1. beta-NaAlO2, (010) face, 7.1 Å slab: SCAN electron affinity 2.51 eV
2. hexagonal diamond Si [P6_3/mmc, hexagonal], (10-10) face, 10.0 Å slab, dangling bonds saturated with H: LDA electron affinity 3.72 eV
3. Mo1 O6 W1 [Pm, monoclinic], two-dimensional (2D) nanosheet, thickness 1 layer: rVV10 (remark: doubtful) electron affinity 7.59 eV
4. alpha-SnO [P4/nmm], sheet, 3 layers: vdW-DF-cx electron affinity 3.66 eV [observed: SnO (P4/nmm): electron affinity 3.8 eV (printed film about 4 nm thick, UPS)]
5. As1 In5 P4 [Imm2, orthorhombic], (100) face, 4.2 Å slab: PBEsol electron affinity 3.45 eV
6. LiSbSe2 [P21/m], (010) surface, 17.2 Å film: PBE electron affinity 4.50 eV
7. Al1 N3 Sc2 [I4/mmm, tetragonal], (110) face, 8.8 Å slab: r2SCANh electron affinity 2.26 eV
8. O2 Si1, thin film exposing the (0001) face, approximately 13 Å thick, with Se on the outermost O sites: LDA electron affinity 4.25 eV